DFT results

| Crystal | Space group | Functional | E_f [eV per atom] |
|---|---|---|---|
| BaSrCeSnO6 | Pmmm | MACE-MPA-0 (machine-learned potential) | -2.80 |